Ca4Ir4Ru3Au (space group P2/m) / PBEsol / formation energy: -0.2 eV per atom
Pt4Ag2Se7S (space group C2), far pair / TM / electronic density of states near the Fermi level (within about 0.4 eV): 0.477 states/eV per atom
CuAu-ordered copper indium disulfide, platinum incorporated on the copper sublattice (Pt_Cu), 1 in 8 / r2SCAN / length of lattice vector a: 3.915 Å / unit-cell edge length c: 5.551 Å / average distance from the impurity site to the 4 nearest atoms: 2.549 Å / volume change per atom: 0.212 %
HfMgNi (space group #189) / AM05 / electronic density of states near the Fermi level (within about 0.4 eV): 0.811 states/eV per atom
Hf3S8Sn (space group #10), atomically thin sheet, 2 layers / HSE06+D3(BJ) / me*: 0.32 m_e
wurtsalt N2ZnZr (space group #156), (11-20)-oriented surface, 4.9 Å film / HISS / computed band gap: 3.2 eV
IrSeSn (space group #14), bismuth incorporated on the tin sublattice (Bi_Sn), 1 in 12 / HSE06 / computed largest energy gap near the Fermi level: 0.687 eV / computed highest occupied to lowest unoccupied eigenvalue gap: 0.000 eV
TiS (space group P-6m2), Cl substituting for S, 1 in 27 / GFN1-xTB (tight binding) / electronic density of states near the Fermi level (within about 0.4 eV): 2.998 states/eV per atom
Ir2MgSn2, (10-10)-oriented film, about 12 Å thick (on the ordered crystal's own axes), with Ru for the outermost Ir / PBEsol / WF: 4.4 eV
CrMnRh6 (space group #123) / r2SCAN / computed band gap: 0.0 eV
chromium gallium carbide MAX phase / r2SCAN-L / electronic density of states near the Fermi level (within about 0.4 eV): 0.886 states/eV per atom
AlGaHf2Pt12 (space group #139) / LDA (VWN) / electronic density of states near the Fermi level (within about 0.4 eV): 0.484 states/eV per atom